When the reaction Sn* + 4 F* + pyridine(g) → Sn vacancy + SnF4(py)(g) (py = pyridine) at a top Sn atom (originally bonded to 6 F) on SnF4(001) (1.65 nm² surface cell) is calculated with ωB97M-V//r²SCAN+rVV10 (remark: not checked against measurements), the net reaction energy per atom removed is 2.93 eV. We ran RPBE//rev-vdW-DF2 on *SiCl3CH3 → *SiCl2CH3 + *Cl on NbSi2(10-12) (Si-terminated) and found that its transition-state energy relative to the gas-phase reactant is 1.06 eV.